Simulation summary

Compound; Symmetry; Method; Remark; Conduction-band effective mass [m₀]
cubic Ca4Ga6O13; I-43m; PBEsol; -; 0.42
tetragonal ordered Cs0.5Rb1.5Te; P-4m2; PBEsol; -; 0.30
trigonal MgHg2S3; P3m1; r²SCAN; -; 0.09
KCdPO4; I-4; TASK; -; 0.68
monoclinic ordered InSe0.75S0.25; Cm; r²SCAN+D4; -; 0.14
tetragonal Ca4ZnSe5; I-4m2; PBEsol; -; 0.28
Ba2IBr3; P-4m2; r²SCAN+D3(BJ); doubtful; 0.76
trigonal ordered Cs0.5Rb0.5ZnP; P-3m1; LDA; doubtful; 0.36
trigonal SnPtS4; P-3m1; OFR2; -; 0.46
MgHgSi2Sb4; I-4; LDA; -; 0.04
Zn4SeTe3; R3m; HSE06; -; 0.14
Pb2SnSTe2; P-3m1; r²SCAN; -; 0.15
rhombohedral ordered TiPtGe0.5Si0.5; R3m; r²SCAN; -; 0.57
hexagonal Mg4TeO3; P63mc; r²SCAN; -; 0.28
Zn2SiO4; I-42m; PBEsol; -; 0.35
monoclinic InGaS2Te; Cc; SCAN+rVV10; -; 0.23